Relaxed structures from a DFT study of the reaction Al(CH3)2Cl* → Al(CH3)Cl* + CH3* on Al/Rh-terminated RhAl(110) precovered with 11.9 F per nm²

They can include metastable forms and reference structures, such as a clean host or a free molecule. Learned potentials proposed many of the starting structures, and made any amorphous part.

A slab (Al32F12Rh32), relaxed in rev-vdW-DF2 with the first 32 atoms held:
76
Lattice="10.3569 0 0 -3.4523 9.7646 0 0 0 25" pbc="T T F"
Rh 0.863 1.221 6
Al 3.452 1.221 6
Rh 6.042 1.221 6
Al 8.631 1.221 6
Al 0 3.662 6
Rh 2.589 3.662 6
Al 5.178 3.662 6
Rh 7.768 3.662 6
Rh -0.863 6.103 6
Al 1.726 6.103 6
Rh 4.315 6.103 6
Al 6.905 6.103 6
Al -1.726 8.544 6
Rh 0.863 8.544 6
Al 3.452 8.544 6
Rh 6.042 8.544 6
Al 0 0 8.114
Rh 2.589 0 8.114
Al 5.178 0 8.114
Rh 7.768 0 8.114
Rh -0.863 2.441 8.114
Al 1.726 2.441 8.114
Rh 4.315 2.441 8.114
Al 6.905 2.441 8.114
Al -1.726 4.882 8.114
Rh 0.863 4.882 8.114
Al 3.452 4.882 8.114
Rh 6.042 4.882 8.114
Rh -2.589 7.324 8.114
Al 0 7.324 8.114
Rh 2.589 7.324 8.114
Al 5.179 7.324 8.114
Rh 0.871 1.218 10.226
Al 3.475 1.185 10.186
Rh 6.057 1.229 10.182
Al 8.638 1.225 10.22
Rh 2.588 3.65 10.217
Al -0.043 3.671 10.163
Al 5.183 3.666 10.211
Rh 7.726 3.656 10.18
Rh -0.858 6.101 10.157
Rh 4.326 6.095 10.242
Al 6.92 6.074 10.239
Al -1.699 8.546 10.21
Rh 0.905 8.519 10.176
Rh 6.078 8.527 10.221
Al 3.453 8.563 10.205
Al 1.741 6.086 10.255
Rh 4.412 2.296 12.123
Rh -0.852 2.487 12.139
Rh 0.77 4.794 12.106
Rh -0.68 9.678 12.146
Rh 4.389 9.717 12.141
Rh 6.026 4.869 12.189
Rh -2.397 7.183 12.15
Rh 2.676 7.362 12.167
Al 0.036 0.059 12.477
Al 1.733 2.371 12.485
Al 3.424 4.712 12.504
Al 0.116 7.337 12.51
Al 6.885 2.308 12.63
Al 5.351 7.449 12.595
F 1.067 1.093 13.704
F 2.802 3.203 13.702
F 7.256 3.696 13.668
F 6.664 8.526 13.73
Al 4.897 0.44 13.813
F 2.918 5.734 13.809
F 5.37 6.284 13.876
F 1.976 8.554 13.94
F -0.587 4.276 14.042
F 6.58 1.145 14.106
Al -1.532 5.72 14.103
F -0.1 6.852 14.284
F 3.928 0.823 15.111
F 7.857 5.934 15.421
